Ag$_{2}$Nb$_{3}$S$_{6}$Te (space group Amm2) by r2SCAN meta-GGA → N(E$_{F}$) including spin-orbit coupling 0.33 per eV per atom
B$_{10}$IrY$_{2}$ (space group Pbam) by r2SCAN meta-GGA → N(E$_{F}$) including spin-orbit coupling 0.15 per eV per atom, cohesive energy with SOC 6.48 eV per atom
GaSiTe4 (space group I-4) by r²SCAN+rVV10 → N(E$_{F}$) including spin-orbit coupling 0.82 per eV per atom
Ta$_{4}$VW$_{5}$ (space group P4/mmm) by r2SCAN meta-GGA → N(E$_{F}$) including spin-orbit coupling 0.79 per eV per atom, cohesive energy with SOC 7.34 eV per atom
Ba4RhI4 (space group C2/m) by r²SCAN+rVV10 → N(E$_{F}$) including spin-orbit coupling 0.32 per eV per atom
Al$_{4}$Au$_{3}$CuY$_{2}$ (space group P$\bar{4}$m2) by r2SCAN meta-GGA → N(E$_{F}$) including spin-orbit coupling 0.41 per eV per atom
As$_{2}$K$_{3}$Te$_{4}$ (space group C2/c) by r²SCAN+rVV10 → N(E$_{F}$) including spin-orbit coupling 0.35 per eV per atom
Y4W2Si3C3 (space group C2/c) by r2SCAN meta-GGA → N(E$_{F}$) including spin-orbit coupling 0.35 per eV per atom, cohesive energy with SOC 6.23 eV per atom
Sr2AgAu (space group Amm2) by r2SCAN meta-GGA → N(E$_{F}$) including spin-orbit coupling 0.61 per eV per atom
NiPt$_{6}$Rh$_{5}$ (space group Immm) by r2SCAN meta-GGA → N(E$_{F}$) including spin-orbit coupling 1.36 per eV per atom, cohesive energy with SOC 5.18 eV per atom
La3Sb2S (space group P-3m1) by r²SCAN+rVV10 → N(E$_{F}$) including spin-orbit coupling 0.35 per eV per atom
B$_{2}$Ir$_{5}$Mg$_{2}$Mo (space group P4/mbm) by r2SCAN meta-GGA → N(E$_{F}$) including spin-orbit coupling 0.23 per eV per atom